First-principles data

compound; system; theory; result
gaseous MgFCl; name: chlorofluoromagnesium; ωB97M-V//ωB97X-D3(BJ); "Cl 3p share of the orbital emptied by vertical ionization 98 %; root-mean-square radius of the orbital emptied by vertical ionization 1.2 Å"
gaseous MoF3Cl3; name: trichlorotrifluoromolybdenum; ωB97M-V//ωB97X-D3(BJ); "Cl 3p share of the orbital emptied by vertical ionization 99 %; root-mean-square radius of the orbital emptied by vertical ionization 2.1 Å"
gaseous TiCl3(OiPr); name: trichloro(isopropoxo)titanium; ωB97M-V//ωB97X-D3(BJ); "Cl 3p share of the orbital emptied by vertical ionization 38 %; O 2p share of the orbital emptied by vertical ionization 36 %; C 2p share of the orbital emptied by vertical ionization 13 %; H 1s share of the orbital emptied by vertical ionization 10 %; root-mean-square radius of the orbital emptied by vertical ionization 2.3 Å"
gaseous BMeCl2; name: dichloro(methyl)borane; ωB97M-V//ωB97X-D3(BJ); "Cl 3p share of the orbital emptied by vertical ionization 97 %; root-mean-square radius of the orbital emptied by vertical ionization 1.9 Å"
gaseous GeCl2(PH3); name: dichloro(phosphine)germanium; ωB97M-V//ωB97X-D3(BJ); "Cl 3p share of the orbital emptied by vertical ionization 39 %; Ge 4s share of the orbital emptied by vertical ionization 26 %; Ge 4p share of the orbital emptied by vertical ionization 21 %; P 3p share of the orbital emptied by vertical ionization 8 %; root-mean-square radius of the orbital emptied by vertical ionization 2.1 Å"
gaseous SnCl2(OMe2); name: dichloro(dimethyl ether)tin; ωB97M-V//ωB97X-D3(BJ); "Cl 3p share of the orbital emptied by vertical ionization 43 %; Sn 5s share of the orbital emptied by vertical ionization 31 %; Sn 5p share of the orbital emptied by vertical ionization 21 %; root-mean-square radius of the orbital emptied by vertical ionization 2.1 Å"
gaseous NiCl2(NCMe); name: (acetonitrile)dichloronickel; ωB97M-V//ωB97X-D3(BJ); "Cl 3p share of the orbital emptied by vertical ionization 75 %; Ni 3d share of the orbital emptied by vertical ionization 25 %; root-mean-square radius of the orbital emptied by vertical ionization 2.1 Å"
gaseous GeCl2(OMe2); name: dichloro(dimethyl ether)germanium; ωB97M-V//ωB97X-D3(BJ); "Cl 3p share of the orbital emptied by vertical ionization 46 %; Ge 4s share of the orbital emptied by vertical ionization 27 %; Ge 4p share of the orbital emptied by vertical ionization 21 %; root-mean-square radius of the orbital emptied by vertical ionization 2.0 Å"